When Ti3Ir3SiGe2 (P-62m) is calculated with MS-PBEl, the computed band gap is 0.00 eV.
We ran HSE06 on the (110) surface of V2MoPd (P4/mmm) (4.3 Å film) and found that its computed band gap is 0.00 eV.
When the (110) surface of Hf2InB2 (Cmmm) (9.1 Å film) is calculated with MS0, the computed band gap is 0.00 eV.
When the (100) surface plane of Ni₂RhRu (I-4m2, No. 119) (d_slab = 5.4 Å) is calculated with HSE12s, the computed band gap is 0.00 eV.
We ran HSE06+D3 on GaInTe₅ (Cmc2₁, No. 36) and found that its computed band gap is 1.34 eV.
We ran HISS on the (10-11) surface plane of Ta₂W (P-3m1, No. 164) (d_slab = 9.2 Å) and found that its computed band gap is 0.00 eV.
We ran PBEsol on AuSb (P2₁/m, No. 11) and found that its computed band gap is 0.00 eV.
We ran r2SCAN+SOC on the (11-20) surface of TaNbW4 (P-3m1) (9.0 Å film) and found that its computed band gap is 0.00 eV.
We ran HSE06 on the (11-20) surface plane of CaS₂Y (P6₃/mmc, No. 194) (d_slab = 5.8 Å) and found that its computed band gap is 0.00 eV.
We ran HSEsol on SnHg3S4 (I-42m) and found that its computed band gap is 1.15 eV.
When Nb5AlSn2 (I4/mcm) is calculated with HISS, the computed band gap is 0.00 eV.
When ordered Na₀.₅Li₀.₅O (Cmmm, No. 65) is calculated with DD-r2SCANH, the computed band gap is 6.92 eV.
When the (001) surface plane of Cu₂HfS₂Se (C2/m, No. 12) (d_slab = 19.9 Å) is calculated with PBEsol, the computed band gap is 0.44 eV.
When Au₂Pd₆Pt (C2/m, No. 12) is calculated with HSE06, the computed band gap is 0.00 eV.
We ran HISS+SOC on the (100) surface plane of F₃HMgRb₂ (Immm, No. 71) (d_slab = 10.1 Å) and found that its computed band gap is 5.07 eV.
We ran GW (G0W0 from r2SCAN) on the (110) surface plane of germanium ditelluride (GeTe₂) (I-42d, No. 122) (d_slab = 10.3 Å) and found that its computed band gap is 1.07 eV. Measurements on GeTe2 (phase not stated) find an optical gap of 0.7 eV (film, crystallised by annealing at 200 C, 100 nm thick, Tauc plot).